Simulation summary

r2SCAN predicts that thortveitite-type In2Ge2O7 [C2/m] has a valence-band hole effective mass at an angle of 9° to a of 1.5 m_e, a hole mass 9° off the ab-plane normal of 7.3 m_e and a m$_h$* (∥ b) of 7.3 m_e. r2SCAN+rVV10 predicts that Cu$_2$BaSb$_2$Se$_6$ [P$\bar{1}$] has a valence-band hole effective mass at an angle of 21° to c of 0.73 m_e, a m$_h$* at 19° from [1$\bar{1}$0] of 0.91 m_e and a m$_h$* at 24° from [110] of 3.1 m_e. r2SCAN+rVV10 gives HfGeTe$_3$ [Pnma] a m$_h$* (∥ b) of 0.47 m_e, a hole eff. mass (c direction) of 2.1 m_e and an effective mass of holes in the a direction of 2.1 m_e. r2SCAN+rVV10 gives NbLi$_2$CsS$_4$ [I$\bar{4}$2m] an ab-plane hole mass of 1.3 m_e and a hole eff. mass (c direction) of 2.8 m_e. r2SCAN predicts that Al$_3$Na$_7$O$_8$ [P$\bar{1}$] has a hole effective mass at 6° from the normal to the bc plane of 11 m_e. r2SCAN gives AlAg$_2$NaF$_8$ [C2/m] a m$_h$* (∥ b) of 3.3 m_e and a hole mass 8° off the ab-plane normal of 12 m_e. r2SCAN+U gives Mn$_3$Sn$_2$VP$_6$O$_{24}$ [R3] an ab-plane hole mass of 21 m_e and a hole eff. mass (c direction) of 6.3 m_e. r2SCAN+rVV10 gives ordered NaSn$_{0.5}$Ge$_{0.5}$Cl$_3$ [R3] an ab-plane hole mass of 1.4 m_e and a hole eff. mass (c direction) of 2.4 m_e. r2SCAN+rVV10 gives C$_{19}$H$_{16}$ClNO$_2$ [P$\bar{1}$] an effective mass of holes in the [1$\bar{1}$0] direction of 3.5 m_e and a m$_h$* at 14° from [110] of 38 m_e. r2SCAN gives U$_2$NaCsO$_7$ [P4/mmm] an ab-plane hole mass of 1.7 m_e and a hole eff. mass (c direction) of 0.74 m_e. r2SCAN+rVV10 predicts that PdPtS4 [C2/m] has a valence-band hole effective mass at an angle of 18° to c of 1.3 m_e, a m$_h$* (∥ b) of 1.5 m_e and a hole effective mass at 18° from the normal to the bc plane of 2.0 m_e. r2SCAN+U+rVV10 predicts that CrBiBr$_6$ [C2] has a m$_h$* at 10° from [101] of 1.5 m_e, a m$_h$* (∥ b) of 3.9 m_e and a m$_h$* at 12° from [10$\bar{1}$] of 9.2 m_e. r2SCAN+U predicts that Mn$_3$O$_4$F$_2$ [C2/m] has an effective mass of holes in the a direction of 1.9 m_e, a m$_h$* (∥ b) of 4.4 m_e and a hole eff. mass (c direction) of 13 m_e. r2SCAN+rVV10 gives C$_5$H$_8$O$_5$ [C2] a m$_h$* (∥ b) of 3.7 m_e and a valence-band hole effective mass at an angle of 3° to c of 4.7 m_e. r2SCAN+rVV10 predicts that AgCs$_5$I$_4$ [I4/mmm] has an ab-plane hole mass of 0.72 m_e. r2SCAN gives K2PtCl4F2 [I4/mmm] an ab-plane hole mass of 5.6 m_e and a hole eff. mass (c direction) of 2.3 m_e. r2SCAN predicts that CuScAs2O7 [C2] has a m$_h$* at 22° from [101] of 3.2 m_e and a m$_h$* (∥ b) of 4.9 m_e. r2SCAN+rVV10 predicts that SbOBr [C2/m] has a valence-band hole effective mass at an angle of 2° to a of 0.36 m_e, a m$_h$* (∥ b) of 1.1 m_e and a hole mass 2° off the ab-plane normal of 8.0 m_e. r2SCAN+U predicts that MoUBaO$_6$ [C2/c] has a valence-band hole effective mass at an angle of 8° to a of 2.0 m_e, a hole mass 8° off the ab-plane normal of 7.6 m_e and a m$_h$* (∥ b) of 33 m_e. r2SCAN+rVV10 predicts that Rb3NaSe2 [Ibam] has a hole eff. mass (c direction) of 2.8 m_e, an effective mass of holes in the a direction of 5.1 m_e and a m$_h$* (∥ b) of 18 m_e. r2SCAN+rVV10 gives K3In3SnS8 [R-3m] an ab-plane hole mass of 0.65 m_e and a hole eff. mass (c direction) of 8.9 m_e. r2SCAN+U gives Ti$_3$LiCs$_2$F$_{12}$ [R$\bar{3}$m] an ab-plane hole mass of 6.4 m_e. r2SCAN predicts that Mg4CdS5 [I-4m2] has an ab-plane hole mass of 1.2 m_e and a hole eff. mass (c direction) of 18 m_e. r2SCAN+rVV10 predicts that C$_8$H$_{10}$KNO$_6$S [P$\bar{1}$] has a m$_h$* (∥ b) of 12 m_e.